Q: What does r2SCAN+U give for monoclinic Na2VCl6 in P21/c?
A: The site-resolved magnetic moment (V) is 0.98 Bohr magnetons.